Simulation summary

Formula  Space group  System  Theory  Remark  Result
a-InGaZnO (In:Ga:Zn = 10:1:1)  -  In atom (neighbours O at 2.01, 2.04 and 2.07 Å; H at 1.77 Å; nearest metal Ga at 3.32 Å; 1.77 Å from the defect) at an O vacancy holding two H (charge +2; as one H on metal and a hydroxyl; the missing O was bonded to 3 In; nearest metals In at 1.8 Å, In at 2.3 Å, In at 2.3 Å, In at 3.2 Å and In at 3.6 Å)  HSE06 ΔSCF on r²SCAN geometries  not checked against measurements; a learned potential made the glass; without the cell's charged background, about 0.2 eV higher per unit of positive charge  In 3d chemical shift in binding energy, referenced to the average of all In sites in the defect-free film 0.69 eV
beta-silicon nitride  No. 176  O on the N site, at the N site with 3 Si neighbors (average distance 1.73 Å), spin moment 1 μB in the 0 charge state and 0 μB in the -1 charge state  DD-r²SCAN  one charge is never the lowest (negative U); such barriers missed their lab check, and real ones can be far lower  classical electron-capture energy barrier from the crossing of the configuration-coordinate curves, initial charge 0 0.27 eV; ΔEb for e⁻ capture (Marcus), initial charge state 0 0.25 eV; Marcus hole-capture barrier, q = -1 1.92 eV
gaseous YCl3(C2H4)  -  -  PBE0-D3(BJ)  -  d(Y-Cl), centre to ligand 2.447 Å; d(Y-C), centre to ligand 2.846 Å; intrinsic atomic orbital charge on the central Y 1.21 e; Bader charge of the central Y atom 2.12 e
Al/Sc-terminated Al3Sc(111) with one Sc atom 2.6 Å below the surface replaced by Rh  -  -  r²SCAN+rVV10 on rescaled rev-vdW-DF2 geometries  the same calculation in rev-vdW-DF2 missed its lab check on pure metals  substitution energy of Rh for Sc relative to bulk Rh and bulk Sc 0.48 eV; segregation energy relative to the equivalent site 4.9 Å below the surface (negative if this site is favored) -0.64 eV
acid hydrolysis of the Si–N bond in the SiBN cluster model Si(OH)3-NHBH2 by aqueous H3O⁺  -  3 extra explicit H2O, [etchant] = 1 M, associative pathway  ωB97M-V/SMD//B3LYP-D4  this method missed its lab check; probably too high, as the hydronium must stay beside the bond  G_rel of the reactant complex (RC) at 25 °C, with the infinitely separated reactants set to zero 29.2 kJ/mol; G(TS1) − G(separated reactants) for Si–O formation at 25 °C 91.2 kJ/mol; ΔGIM relative to the sum of the isolated reactants (adduct intermediate, T = 25 °C) 70.6 kJ/mol; free energy at 25 °C of the transition state TS2 for Si–N cleavage with 2-fold H transfer relative to the reactants at infinite separation 70.7 kJ/mol; ΔG of the product complex vs. separated reactants (25 °C) -0.9 kJ/mol
gas-phase dissociation PtMe⁻ → Pt + CH3⁻  -  -  ωB97M-V//ωB97X-D3(BJ)  not checked against measurements; unsure, as CCSD(T) disagrees; includes a large, rough spin-orbit shift; a ground state's spin is unsure  dissociation energy (T = 0 K) 4.10 eV
SF4 adsorbed on TiN(111) terminated by a NH monolayer that continues the N sublattice  -  non-dissociative adsorption, θ = 1.08 nm⁻²  r²SCAN+rVV10  an idealized termination  substrate deformation energy E_def,sub 0.04 eV; E_def(adsorbate) 0.09 eV; interaction term of the adsorption energy, with adsorbate and surface in their deformed geometries -0.54 eV; nonlocal dispersion component of E_ads -0.22 eV; adsorption ΔZPE -0.02 eV; highest harmonic wavenumber of the adsorbate 741 1/cm
an O vacancy with added N near the interface of amorphous HfO2 on amorphous In2O3  -  5.4 Å into the amorphous HfO2 from interface 1  DFT-HSE06  one site in one model; not checked against measurements  energy required to remove the N atom to a free neutral atom at fixed defect charge 0 5.43 eV
reactant complex (RC) for SiCl3(CH2CH2CH3) + Si(OCH3)(OSiH3)3 → Si(OSiH3)3(OSiCl2(CH2CH2CH3)) + CH3Cl (gas phase)  -  singlet; second reactant: a molecular model of a methoxy group; surface modeled: silica  ωB97X-D3(BJ)  -  separation of the carbon and chlorine atoms between which the reaction forms a bond 3.58 Å; Mayer bond order of the new C–Cl bond made by the reaction 0.00
tetragonal titania  No. 136  decohesion between adjacent (110) planes, rutile form, two oxygen-terminated surfaces, layer spacing at the cut 0.71 Å before cleavage  DFT-r2SCAN  -  cohesive stress at a rigid separation of 1.4 Å 9.67 GPa; cohesive stress at a rigid separation of 1.9 Å 4.76 GPa; cohesive stress at a rigid separation of 2.6 Å 1.84 GPa; cohesive stress at a rigid separation of 3.6 Å 0.47 GPa
amorphous Ga-Zn mixed oxide with a molar Ga-to-Zn ratio of 5:1  -  O atom (bonded to 1 Ga and 2 Zn; 3.15 Å from the defect) at an O vacancy holding two H (charge +2; as one H on metal and a hydroxyl; the missing O was bonded to 3 Ga; nearest metals Ga at 1.8 Å, Ga at 1.9 Å, Ga at 2.2 Å, Ga at 3.4 Å and Ga at 3.7 Å)  HSE06 on r²SCAN geometries  such values missed their lab check; a learned potential made the glass  oxygen-17 quadrupolar coupling C_Q 4.98 MHz
clean (10-10)-oriented AlN surface  -  surface Al atom (bonded to 3 N, and to N of the adsorbate; level with the adsorbate-free surface's top heavy atom) beside intact adsorbed pyridine, surface coverage 1.08 nm⁻²  PBEsol ΔSCF on r²SCAN+rVV10 geometries  its lab check passed, but had no case like this; its calibration, in a metal, may not carry over  Al 2p3/2 core-electron binding energy (CEBE) from the adsorbate-free substrate's vacuum level on a scale anchored to one measured line 77.87 eV
InGaZnO4 with an amorphous structure  -  Zn atom (bonded to 4 O; 3.18 Å from the defect) at interstitial H (charge -1; as H on metal; nearest metals Zn at 1.7 Å, In at 1.8 Å, Zn at 2.8 Å, In at 2.8 Å and Ga at 2.9 Å)  HSE06 on r²SCAN geometries  such values missed their lab check; a learned potential made the glass; usually not the lowest form at this charge  ⁶⁷Zn C_Q 12.7 MHz
polar orthorhombic (Pca21) HfO2 with Sm on 6.25% of the cation sites and compensating vacancies on 1.56% of the O sites  -  stress-free, one quasi-random Hf30Sm2O63 cell, uniform polarization reversal with oxygen crossing the cation planes, through Pbcm  DFT (LDA)  the same calculation in r2SCAN+rVV10 missed its lab check; real films switch at far lower fields  intrinsic coercive field from the maximum slope of the switching path, forward 18.8 MV/cm; theoretical intrinsic coercivity from the steepest slope of the polarization-reversal path, backward 18.6 MV/cm
m-hafnia  -  defect pair of F on the O site and a vacancy on the O sublattice, q = +1, 4-fold and 3-fold coordinated O sites, host O–Hf bond lengths 2.14–2.25 Å and 2.04–2.14 Å, respectively  DFT-r2SCAN  such values missed their lab check, which had only other elements; the frozen core may make Hf's shifts 10 to 20% too large  Hf 4f binding energy shift relative to defect-free bulk in the initial-state approximation (single atom 1.6 Å from the defect centre) 0.28 eV; Hf 4f binding energy shift relative to defect-free bulk in the initial-state approximation (single atom 2.7 Å from the defect centre) 0.10 eV; Hf 4f binding energy shift relative to defect-free bulk in the initial-state approximation (single atom 2.8 Å from the defect centre) 0.50 eV; Hf 4f binding energy shift relative to defect-free bulk in the initial-state approximation (single atom 3.0 Å from the defect centre) -0.12 eV; Hf 4f binding energy shift relative to defect-free bulk in the initial-state approximation (single atom 3.5 Å from the defect centre) -0.15 eV; Hf 4f binding energy shift relative to defect-free bulk in the initial-state approximation (single atom 3.6 Å from the defect centre) 0.41 eV
Si–O bond cleavage by aqueous OH⁻ in the low-k organosilicate cluster model Si(CH3)3-OSiH3  -  3 extra explicit H2O, [etchant] = 1 M, associative pathway  PBE0-D3(BJ)/SMD//B3LYP-D4  this method missed its lab check  G_rel of the reactant complex (RC) at 25 °C, with the infinitely separated reactants set to zero 36.5 kJ/mol; G(TS1) − G(separated reactants) for Si–O formation at 25 °C 77.8 kJ/mol; ΔGIM relative to the sum of the isolated reactants (adduct intermediate, T = 25 °C) 74.5 kJ/mol; G(TS2) − G(separated reactants) for the Si–O bond-breaking step at 25 °C 76.8 kJ/mol; ΔG of the product complex vs. separated reactants (25 °C) 1.3 kJ/mol
aqueous cleavage of the Si-O bond of Si(CH3)3-OSiH3 (a cluster model of a low-k organosilicate) by HF with acetic acid  -  extra explicit H2O: 3, etchant: 1 mol/L, preassociated, pathway: direct, no adduct  PBE0-D3(BJ)/SMD//B3LYP-D4  this method missed its lab check  maximum Gibbs energy rise from the reactants or any minimum to a later transition state at 25 °C 98.0 kJ/mol; common logarithm of the transition-state theory (TST) rate per bond per second with 1 molar pre-associated etchant at 25 °C -4.4
molecular O2 interstitial defect in amorphous GaZnO (Ga/Zn = 1/2)  -  site bordering a void, geometry at charge 0: spin-triplet O2, both O atoms without metal bonds  DD-PBE0  a learned potential made the glass; not checked against measurements, and a related check on crystals missed; one site in one model; includes a lasting rearrangement of the glass  E_CBM - E(0/-) 0.97 eV; E_CBM - E(-/2-) 1.26 eV
cubic carbon  No. 227  primary knock-on carbon atom, PKA bonded to 4 C, 184-atom supercell, T = 0 K, recoil about 3° off [100] and 52° from the direction to a bonded neighbor, impact parameter 0.2 Å with the C atom 3.5 Å ahead, single trajectory at a PKA energy of 32.6 eV  PBEsol on r²SCAN geometries  not checked against measurements  trajectory maximum of E_pot − E_pot(perfect crystal) 28.10 eV
short-circuited ZrB2(0001)/Al0.67Sc0.33N(0001)/ZrB2(0001) capacitor with a wurtzite film and Zr-terminated electrodes  -  film thickness: 8 cation planes, alloy order: zigzag minority-cation chains, electrodes: AlB2-type ZrB2 strained to the film, interfaces: abrupt, single domain  r²SCAN+rVV10  not checked against measurements; carriers spilled into the film in r2SCAN+rVV10, so barriers and fields reflect a pinned band edge, not the interface  ratio of the out-of-plane polarization in the middle of the film to that of the bulk 108 %
gas-phase dissociative ionization e⁻ + ZrCl4(PMe3) → ZrCl4 + PMe3⁺ + 2 e⁻  -  -  ωB97M-V//ωB97X-D3(BJ)  not checked against measurements  thermochemical onset at 0 K 8.81 eV
Ir(111), with a quarter layer of O in fcc hollows (2×2)  -  N atom (bonded to 2 C, and to Ir of the surface) of intact adsorbed pyridine, coverage 0.98 per nm²  r²SCAN ΔSCF on r²SCAN+rVV10 geometries  not checked against measurements; at best metastable, as a reacted form is lower  core-level N 1s binding-energy shift (relative to N bonded to 2 C in gaseous pyridine, after adding the adsorbate-free surface's work function) 0.54 eV; initial-state part of the N 1s shift (relative to N bonded to 2 C in gaseous pyridine, after adding the adsorbate-free surface's work function) 3.48 eV; final-state (screening) part of the N 1s shift (relative to N bonded to 2 C in gaseous pyridine, after adding the adsorbate-free surface's work function) -2.94 eV
Ge-doped rocksalt Al0.75Sc0.25N with Ge on 12.5% of cation sites and charge-compensating cation vacancies on 4.17%  -  fully relaxed, single Al28Sc12Ge6N48 SQS  r²SCAN+rVV10  -  effective coordination number of nitrogen 5.5; mean bond length around N 2.069 Å
GaAs  F-43m  ordered alloy with Zn on 1 of 8 Ga sites, neutral Ga7ZnAs8 cell of symmetry F-43m, in shear on (111) along [11-2], other stresses relaxed  DFT-PBEsol  -  shear stress based on instantaneous area at a shear strain γ of 21% 4.22 GPa; shear stress based on instantaneous area at a shear strain γ of 24.5% 4.58 GPa; shear stress based on instantaneous area at a shear strain γ of 28% 4.84 GPa; shear stress based on instantaneous area at a shear strain γ of 31.5% 4.93 GPa; shear stress based on instantaneous area at a shear strain γ of 35% 4.83 GPa; shear stress based on instantaneous area at a shear strain γ of 38.5% 4.61 GPa